DFT results

Within r2SCAN, Nd7O5(SeO3)4Cl3 [P-1] (remark: 4f levels left out) is found to have a calculated min. direct gap of 4.39 eV.